DFT-PBEsol run on Zr4ZnSnC2 (P-6m2) finished: density of states within about 0.2 eV of the Fermi level = 0.566 states/eV per atom, shear modulus (Hill average) = 63.32 GPa, Young's modulus (Hill average) = 163.0 GPa, elastic constant C11 = 245.5 GPa, elastic constant C12 = 88.28 GPa, elastic constant C13 = 69.03 GPa
DFT-HSE06 run on TiMoCu2 (Imm2) finished: density of states within about 0.2 eV of the Fermi level = 0.505 states/eV per atom, mean Fermi velocity = 3.506 10⁵ m/s
MS-B86bl run on CaLaPtCu (Amm2) finished: density of states within about 0.2 eV of the Fermi level = 0.689 states/eV per atom, mean Fermi velocity = 3.771 10⁵ m/s
HISS+SOC run on cubic intermetallic PtIn4 (Pm-3m, #221), on the lattice of CoIn4 finished: density of states within about 0.2 eV of the Fermi level = 0.379 states/eV per atom
DFT (LDA) run on trigonal copper zirconium phosphide Cu2ZrP2 (P-3m1, #164), on the lattice of Cu2ZrAs2 finished: density of states within about 0.2 eV of the Fermi level = 0.152 states/eV per atom
DFT-r2SCAN run on tetragonal intermetallic Mg4IrCu (I422, #97) finished: density of states within about 0.2 eV of the Fermi level = 0.198 states/eV per atom, Drude plasma energy (along c) = 2.643 eV, resistivity times mean free path, ρλ (mean over directions) = 40.81 10⁻¹⁶ Ω m², resistivity times mean free path, ρλ (in the basal plane) = 39.86 10⁻¹⁶ Ω m², resistivity times mean free path, ρλ (along c) = 42.86 10⁻¹⁶ Ω m²
DFT-r2SCAN run on cubic intermetallic BaSr3Pd (Pm-3m, #221) finished: density of states within about 0.2 eV of the Fermi level = 0.801 states/eV per atom, shear modulus (Hill average) = 10.48 GPa, Young's modulus (Hill average) = 26.56 GPa, elastic constant C11 = 35.31 GPa, elastic constant C12 = 10.87 GPa, elastic constant C44 = 9.46 GPa
LAK run on Nb4N5 (I4/m), +1.6% biaxial strain in the (001) plane finished: density of states within about 0.2 eV of the Fermi level = 0.239 states/eV per atom